First-principles data

| Crystal | Space group | Theory | Formation energy [eV/atom] |
|---|---|---|---|
| Li₄Ag₅CuCd₄In₁₀S₂₄ | P4̄ | r2SCAN+rVV10 | -0.8 |